Simulation summary

- Re4SiTi3 (space group Pmmm, #47): PET-OMat-S (machine-learned potential) shear modulus (Hill average) 78.78 GPa, Young's modulus (Hill average) 212.7 GPa, Poisson's ratio (Hill average) 0.350, longitudinal speed of sound in a polycrystal 5.136 km/s, transverse speed of sound in a polycrystal 2.469 km/s, elastic Debye temperature 337.2 K
- In5LuRh (space group P4/mmm, #123): MACE-MPA-0 (machine-learned potential) volume 23.0 Å³ per atom
- Al7Mo6 (space group R-3m, #166), +2% strain along the [0001] axis, no transverse cell relaxation: DFT-PBEsol density of states within about 0.4 eV of the Fermi level 0.587 states/eV per atom, energy relative to the unstrained cell 6.436 meV/atom, uniaxial stress, positive in tension 6.903 GPa
- Pt3Zn4 (space group R-3m, #166): OFR2 theoretical band gap 0.00 eV
- GeCN2 (space group P63/mmc): mBEEF theoretical smallest direct gap 1.649 eV
- Al6Ga2Mn (space group P-62c, #190): DFT-PBEsol elastic constant C33 122.4 GPa, elastic constant C44 67.07 GPa, Poisson's ratio (Hill average) 0.228, longitudinal speed of sound in a polycrystal 6.492 km/s, transverse speed of sound in a polycrystal 3.853 km/s, elastic Debye temperature 511.6 K
- K2TaNbO6 (space group Cm), -1% uniaxial strain along [001]: TASK electron effective mass 0.51 electron masses
- Ti2Cr (space group I4/mmm), +1.5% biaxial strain in the (001) plane: DFT-r2SCAN lattice constant a 3.118 Å, lattice constant c 9.446 Å, density 5.343 g/cm³, mean distance to the nearest neighbour 2.604 Å, shortest distance from Cr to its first shell of neighbours 2.604 Å, longest distance from Cr to its first shell of neighbours 2.604 Å
- Pb6STe5 (space group C2/m, #12), (010) in-plane biaxial strain of +1%: DFT-r2SCAN electron effective mass 0.16 electron masses
- B2 GaRu (space group Pm-3m, #221), (001) in-plane biaxial strain of +1.5%: DFT-PBEsol lowest optical phonon at the zone centre (negative if imaginary) 211.4 cm⁻¹
- CoAu2CuIn2 (space group P3m1): OFR2 density of states within about 0.2 eV of the Fermi level 0.641 states/eV per atom, spin polarisation near the Fermi level -45.01 %, largest spin moment on one atom 0.795 μB
- AlCrO2Zr6 (space group Amm2, #38), pressurized to 4 GPa: DFT-HSE06 volume 16.3 Å³ per atom
- NaSr2Fe2N3 (space group Cc): PET-OMat-S (machine-learned potential) (remark: without LO-TO splitting) highest zone-center phonon 641 cm⁻¹
- F6MoRa (space group R-3m, #166), (11-20) in-plane biaxial strain of -2%: DFT-r2SCAN strain normal to the (11-20) plane 1.401 %
- O2Sc (space group C2/m, #12), (001) in-plane biaxial strain of +2.4%: TASK hole mass (harmonic mean over directions) 1.645 m_e
- Ga6AlN2As5 (space group Cm), on the lattice of Ga6AlN2P5: DFT-PBEsol theoretical smallest direct gap 0.384 eV
- GaLiSe2 (space group P-4m2, #115): DFT-PBEsol lowest optical phonon at the zone centre (negative if imaginary) 72.68 cm⁻¹
- ZrTi3N4 (space group Pm-3m): LDA (VWN) density of states within about 0.2 eV of the Fermi level 0.444 states/eV per atom
- ordered Rb0.8Li0.2I (space group Immm, #71): DFT-PBEsol density 3.726 g/cm³, mean distance to the nearest neighbour 3.429 Å, lattice constant a 4.831 Å, lattice constant b 7.148 Å, lattice constant c 25.38 Å, mean distance from the Li site to its 6 nearest neighbours 3.287 Å
- FeZn6 (space group Fm-3m, #225), (111) in-plane biaxial strain of +3%: DFT-r2SCAN volume 15.1 Å³ per atom
- BaMgO2 (space group P4/nmm): DFT-HSE06 theoretical smallest direct gap 4.394 eV
- BaLiTe3Y (space group P21/m, #11): AM05 (remark: doubtful: it includes the strain energy of another functional's geometry) formation energy -1.45 eV per atom
- Fe3GeMn2 (space group P63/mmc, #194): DFT-r2SCAN elastic constant C13 62.66 GPa, elastic constant C33 241.1 GPa, elastic constant C44 72.73 GPa, largest spin moment on one atom 3.738 μB, Poisson's ratio (Hill average) 0.237, longitudinal speed of sound in a polycrystal 5.502 km/s
- I6Rb2Ru (space group Fm-3m, #225): DFT-PBEsol (remark: doubtful: the smearing may have much effect on the result) magnetic moment 0.22 μB per atom
- zinc-blende CoN: rSCAN (remark: doubtful: it includes the strain energy of another functional's geometry) formation energy 0.14 eV per atom
- Ga2HfMgO6 (space group R3, #146), uniaxially strained by +3% along [0001]: MACE-MPA-0+D3(BJ) (machine-learned potential) energy relative to the unstrained cell 6.184 meV/atom, uniaxial stress, positive in tension 6.299 GPa
- Ba2NbMoO6 (space group Fm-3m), at 20 GPa: DFT-PBEsol (remark: not the ground state; doubtful: the k-mesh, or the interpolation on it, may be too coarse) density of states within about 0.2 eV of the Fermi level 0.312 states/eV per atom
- AlIrMgRh (space group F-43m, #216): SOGGA volume 13.7 Å³ per atom
- Br4HgLi2 (space group I-4, #82): PET-OMAD-S (machine-learned potential) volume 28.4 Å³ per atom
- CdZn4Se3Te2 (space group Cm), +1.6% biaxial strain in the (001) plane: DFT-r2SCAN energy relative to the unstrained cell 3.297 meV/atom, mean in-plane stress, positive in tension 1.249 GPa
- N4Nb2VZr (space group P2/m, #10), AFM, alternating (010) planes: DFT-r2SCAN volume 10.8 Å³ per atom
- AuMnPd2 (space group Fm-3m, #225): TM theoretical band gap 0.00 eV